Simulation summary

[vdW-DF-C09] Cl4MgTl2 [C2/m], (0 1 0)-oriented surface, 9.5 Å thick layer: computed min. direct gap = 3.477 eV
[PET-OMat-S (machine-learned potential)] Ca3Ag2Zn [Cmmm]: wavenumber of the lowest-lying optical phonon at the Brillouin zone centre (negative if imaginary) = 38.93 1/cm
[DFT (PBEsol)] NiRu4 [I4/mmm]: computed energy gap = 0.00 eV
[DFT (PBEsol)] C2Nb2V, film with its surfaces parallel to the (001) planes, thickness ≈ 11 Å, indices referred to the ordered cell, W substituted for the outermost V: work function = 3.62 eV